{"compound": "CdHg4SSe4", "space_group": "No. 44", "system": "(010) surface, film thickness 6.5 Å", "method": "r2SCAN", "EA [eV]": 4.61}
{"compound": "YScGa", "system": "(100) slab, roughly 8 angstroms thick, using the ordered phase's crystallographic axes, outermost gallium atoms replaced by aluminum", "method": "LDA", "workfunction [eV]": 4.15}
{"compound": "Zn2SiO4 phase II", "system": "point defect Ru(Zn), sublattice concentration 1/16", "method": "AM05", "theoretical energy of the lowest unoccupied state relative to the highest occupied state [eV]": 0.255}
{"compound": "Mg2PdAu4Zn", "space_group": "No. 123", "system": "point defect Pd(Au)^{0}, 32 atoms per supercell, pure elements as reference", "method": "MACE-MPA-0 (machine-learned potential)", "defect formation enthalpy ΔH_f [eV]": -0.36}
{"compound": "PbSn2Te3", "space_group": "Immm", "system": "(100) surface, 4.5 Å film", "method": "r2SCAN", "EA [eV]": 3.63}
{"compound": "roquesite (CuInS2)", "system": "point defect Ir(Cu), sublattice concentration 1/8", "method": "LDA", "remark": "doubtful: it includes the strain energy of another functional's geometry", "energy of substitution [eV]": 2.79}
{"compound": "AuAg4", "space_group": "I4/mmm", "system": "(110) surface, 8.1 Å film", "method": "HSE06", "remark": "doubtful", "near-Fermi-level density of states (DOS, window half-width ≈ 0.2 eV) [states/eV per atom]": 0.263}
{"compound": "K2FeNiCl6", "space_group": "C2", "method": "M06-SX", "remark": "doubtful: it includes the strain energy of another functional's geometry", "KFeCl3–KNiCl3 mixing energy (C2/m endmembers as reference) [meV per atom]": -73.61}
{"compound": "Nb4Rh4AsP3", "space_group": "No. 6", "method": "PET-MAD-S 1.6 (machine-learned potential)", "incompressibility [GPa]": 206}
{"compound": "YCu2As2", "space_group": "P-3m1", "system": "neutral Y vacancy, 30-atom cell, from the pure elements", "method": "HSE06", "remark": "doubtful: it includes the strain energy of another functional's geometry", "defect formation enthalpy ΔH_f [eV]": 5.82}
{"compound": "Ca4Cu3Al", "space_group": "No. 25", "system": "point defect V(Ca)^{0} (next to 7 Cu), 32 atoms per supercell, pure elements as reference", "method": "HSE06", "remark": "doubtful: it includes the strain energy of another functional's geometry", "defect formation enthalpy ΔH_f [eV]": 1.72}
{"compound": "tetragonal perovskite PbTiO3", "system": "point defect Cd(Ti), sublattice concentration 1/8", "method": "r2SCAN", "unit cell dimension a [Å]": 3.822, "cell parameter along the c axis [Å]": 4.704, "⟨d_NN⟩ (dopant site, 5-fold coordination) [Å]": 2.213, "lattice volume change on a per-atom basis [%]": 3.752}
{"compound": "NbCo4Cu", "space_group": "No. 216", "method": "optB88-vdW", "near-Fermi-level density of states (DOS, window half-width ≈ 0.4 eV) [states/eV per atom]": 1.300, "spin polarisation in the vicinity of the Fermi level [%]": -45.84, "maximum site-projected spin moment [Bohr magnetons]": 0.801}
{"compound": "Ta3C2", "space_group": "No. 167", "system": "(0001) surface, film thickness 9.9 Å", "method": "TM", "remark": "doubtful: it includes the strain energy of another functional's geometry", "surface energy [J/m²]": 3.89}
{"compound": "Sr5InGa5", "space_group": "No. 187", "system": "point defect Ga(i)^{0}, 33-site supercell", "method": "WC", "near-Fermi-level density of states (DOS, window half-width ≈ 0.4 eV) [states/eV per atom]": 0.471}
{"compound": "ScAgCuIn", "space_group": "F-43m", "method": "PBEsol", "formation energy per atom [eV/atom]": -0.33}
{"compound": "Hf6PdIn2", "space_group": "No. 189", "system": "point defect Hf(In)^{0}, 27-site supercell", "method": "HSE12s", "near-Fermi-level density of states (DOS, window half-width ≈ 0.4 eV) [states/eV per atom]": 0.689}
{"compound": "BaTiN2", "space_group": "No. 129", "system": "point defect V(Ti)^{0}, 32-site supercell", "method": "mBEEF", "theoretical largest energy gap near the Fermi level [eV]": 0.755, "theoretical energy of the lowest unoccupied state relative to the highest occupied state [eV]": 0.000}
{"compound": "In2GaAlAs4", "space_group": "No. 156", "system": "point defect Ge(In) (site 1 of 2), sublattice concentration 1/8", "method": "r2SCAN", "unit cell dimension a [Å]": 4.149, "cell parameter along the c axis [Å]": 13.66, "⟨d_NN⟩ (dopant site, 4-fold coordination) [Å]": 2.517, "lattice volume change on a per-atom basis [%]": -0.577}
{"compound": "Zn3Ta2O8", "space_group": "No. 15", "system": "point defect Sc(Zn) (site 2 of 2), sublattice concentration 1/6", "method": "MACE-MPA-0+D3(BJ) (machine-learned potential)", "energy of substitution [eV]": -4.07}
{"compound": "Co2NiAgAl4", "space_group": "No. 65", "method": "PBEsol", "near-Fermi-level density of states (DOS, window half-width ≈ 0.2 eV) [states/eV per atom]": 0.481, "Hill shear modulus [GPa]": 72.90, "Hill-averaged Young's modulus [GPa]": 190.1, "polycrystalline Poisson's ratio ν (Hill average)": 0.304, "polycrystalline longitudinal sound velocity [km s⁻¹]": 6.303, "polycrystalline transverse sound velocity [km s⁻¹]": 3.347}
{"compound": "Ba2CdPoO6", "space_group": "Fm-3m", "system": "As substituting for Po, 1 in 4", "method": "LDA", "remark": "doubtful", "total spin moment per cell [Bohr magnetons]": 0.000, "maximum site-projected spin moment [Bohr magnetons]": 0.000}
{"compound": "orthorhombic CuGeO3", "system": "point defect P(O) (3-fold site), sublattice concentration 1/24", "method": "r2SCAN+D3(BJ)", "remark": "not the ground state; doubtful", "energy of substitution [eV]": 4.28}
{"compound": "MoMn2Ga", "space_group": "No. 123", "system": "(110) surface, film thickness 6.3 Å", "method": "PBEsol", "remark": "doubtful", "surface energy [J/m²]": 2.16}